First-principles data

triclinic LaAu9Zn3 (No. 2), neutral vacancy on the Zn sublattice (6-fold site), 26-atom cell, from the pure elements | WC (remark: doubtful: it includes the strain energy of another functional's geometry) | defect formation energy: 1.40 eV
monoclinic Hf3TiS2Se6 (No. 12), neutral vacancy on the S sublattice, 36-atom cell, from the pure elements | rVV10 | defect formation energy: 3.34 eV
orthorhombic CaLaGaSi (No. 38), neutral interstitial Si, 28-atom cell, from the pure elements | PET-OMat-S (machine-learned potential) | defect formation energy: 1.03 eV
UFe4Al8 (C2/m), neutral H interstitial, 26-atom cell, from the pure elements | DFT-LDA (remark: doubtful: it includes the strain energy of another functional's geometry) | defect formation energy: -0.39 eV
tetragonal BaAl2Si2 (No. 139), neutral vacancy on the Al sublattice, 25-atom cell, from the pure elements | DFT-LDA (remark: doubtful: it includes the strain energy of another functional's geometry) | defect formation energy: 1.40 eV
Hf4ZrS8Te2, neutral Zr-on-Hf antisite (5-fold site) in a sheet, 30-atom cell, from the pure elements | hybrid DFT (HSE06) | defect formation energy: -0.02 eV
hexagonal ordered Mg0.875Zn0.125 (No. 187), neutral Mg antisite on the Zn site, 48-atom cell, Zn-rich | hybrid DFT (HSE06) (remark: doubtful: it includes the strain energy of another functional's geometry) | defect formation energy: 0.12 eV
triclinic CdAl2S3Se (No. 1), neutral vacancy on the Cd sublattice, 35-atom cell, from the pure elements | DFT (PBEsol) | defect formation energy: 3.67 eV